r²SCAN+rVV10 gives K<sub>4</sub>BaU<sub>3</sub>O<sub>12</sub> (Fmm2) an incompressibility of 72 GPa.
r²SCAN+rVV10 gives the (10-17) face of Bi<sub>2</sub>SF<sub>4</sub> (R-3m) an ionization potential of 6.20 eV.
DFT (PBEsol) predicts that rhodium dioxide (I4/m) has a shear modulus μ of 36 GPa and a tensile modulus of 99 GPa.
DFT (r2SCAN) gives the (010) face of sodium niobate (Pmc2<sub>1</sub>) a surface energy γ of 0.91 J/m^2.
DFT (r2SCAN) gives the (010) face of ZrGeSi (Cmcm) a surface energy γ of 1.79 J/m^2.
DFT (r2SCAN) gives orthorhombic PtSi (Pnma) a frequency increase Δω of the highest Raman mode on a linear contraction of 1% of 12.0 cm⁻¹.
DFT (r2SCAN) gives BaPbHf2(BO3)4 (R32) a lattice thermal conductivity along the most conductive direction at room temperature (r2SCAN) of 1.92 W m⁻¹ K⁻¹.
DFT (r2SCAN) gives barium metatantalate (Fm-3m) an incompressibility of 216 GPa.